DFT results

At the SCAN+rVV10 level, Pt₂AgCuAl₄ (Pmm2) shows a DOS near EF (about ±0.4 eV) of 0.260 states/eV per atom.
At the r²SCAN level, a neutral Ca-on-Zn antisite in Ca6ZnAl (C2/m) (32-atom cell) shows a DOS near EF (about ±0.4 eV) of 0.804 states/eV per atom.
According to AM05, ScCo₄Al₈ (Immm) has a DOS near EF (about ±0.4 eV) of 0.709 states/eV per atom.
At the optB88-vdW level, substitutional silicon on the germanium site (SiGe) in LaIr₂Ge (I4₁/amd) (doped with 12.5% silicon) shows a DOS near EF (about ±0.4 eV) of 0.412 states/eV per atom.
According to GGA-PBEsol, substitutional nickel on the aluminum site (NiAl) (site 2 of 2) in LaIrAl₂ (R3m) (1/16 substitution) has a DOS near EF (about ±0.4 eV) of 0.637 states/eV per atom.
According to GGA-PBEsol, ordered CaPdAl₂Si₀.₅Ge₀.₅ (Amm2) has a DOS near EF (about ±0.4 eV) of 0.270 states/eV per atom, a Hill shear modulus of 48.82 GPa, a VRH Young's modulus of 123.9 GPa, a highest Gamma-point phonon wavenumber of the calculated cell of 373.1 cm-1, a ΔH_mix relative to CaPdAl₂Ge (I4mm) and CaPdAl₂Si (I4mm) of 0.441 meV atom⁻¹ and a Poisson's ratio νH in the Hill approximation of 0.269.
According to rev-vdW-DF2, substitutional cadmium on the zinc site (CdZn) in BaZn₂Bi₂ (P3̄m1) (1/12 substitution) has a DOS near EF (about ±0.4 eV) of 0.125 states/eV per atom.
At the GGA-PBEsol level, Sn substituting for Al in Zr5AlSb3 (P63/mcm) (1 in 4) shows a DOS near EF (about ±0.4 eV) of 0.477 states/eV per atom.
According to GGA-PBEsol, a neutral phosphorus-on-zinc antisite defect (PZn) in BaZn₃P₃ (Pm3̄n) (28-atom host supercell) has a DOS near EF (about ±0.4 eV) of 0.148 states/eV per atom.
According to optB88-vdW, TiCu₂Al (Fm3̄m) has a DOS near EF (about ±0.4 eV) of 0.484 states/eV per atom.
At the optB86b-vdW+U level, Ti₆C₃S₂ (C2/m) shows a DOS near EF (about ±0.4 eV) of 0.496 states/eV per atom.
At the OFR2 level, neutral krypton at an interstitial site (Krᵢ) in ordered TiTaGe₀.₅Si₀.₅ (P4mm) (24-atom host supercell) shows a DOS near EF (about ±0.4 eV) of 0.563 states/eV per atom.
At the GGA-PBEsol level, Ce substituting for Ta in alpha-Ta2C (P-3m1) (1 in 18) shows a DOS near EF (about ±0.4 eV) of 0.477 states/eV per atom.
According to r²SCAN, a neutral Zr vacancy in Zr2WMo3 (R-3m) (24-atom cell) has a DOS near EF (about ±0.4 eV) of 0.785 states/eV per atom.
At the r2SCAN+SOC level, the neutral platinum vacancy (VPt) (site 2 of 2) in Pt₂Cu₃Al₄ (P2/m) (36-atom host supercell) shows a DOS near EF (about ±0.4 eV) of 0.338 states/eV per atom.
According to rev-vdW-DF2, a neutral H interstitial in HfTi4Se8Te2 (P-3m1) (45-atom cell) has a DOS near EF (about ±0.4 eV) of 0.449 states/eV per atom.
At the HSE level, a neutral Ta vacancy in TaPt4 (C2/m) (30-atom cell) shows a DOS near EF (about ±0.4 eV) of 0.712 states/eV per atom.
According to r²SCAN, substitutional hafnium on the manganese site (HfMn) in MnCo₂Al₄ (R3̄m) (1/6 substitution) has a DOS near EF (about ±0.4 eV) of 0.414 states/eV per atom, a spin polarization near the Fermi level of -4.33 %, a cell spin magnetic moment of 3.263 Bohr magnetons and a max. atomic spin moment ms of 3.361 Bohr magnetons.
At the SCAN+rVV10 level, substitutional titanium on the hafnium site (TiHf) (site 1 of 2) in Hf₄TaSe₁₀ (P1̄) (1/8 substitution) shows a DOS near EF (about ±0.4 eV) of 0.302 states/eV per atom.
According to GGA-PBEsol, Ti₃Mo₂Co (P4/mmm) has a DOS near EF (about ±0.4 eV) of 1.091 states/eV per atom, a spin polarization near the Fermi level of -0.50 % and a max. atomic spin moment ms of 0.203 Bohr magnetons.
According to r²SCAN, Pb substituting for Sn (site 1 of 2) in In5Sn3 (P4/mmm) (16.7% Pb) has a DOS near EF (about ±0.4 eV) of 0.471 states/eV per atom.
At the vdW-DF-cx level, HfTa₄C₄ (I4/m) shows a DOS near EF (about ±0.4 eV) of 0.386 states/eV per atom.
At the GGA-PBEsol level, TiRu₃RhAl₃ (P4mm) shows a DOS near EF (about ±0.4 eV) of 0.541 states/eV per atom.
At the HISS level, substitutional aluminum on the indium site (AlIn) in TiAuIn₂ (P4/mmm) (1/16 substitution) shows a DOS near EF (about ±0.4 eV) of 0.444 states/eV per atom.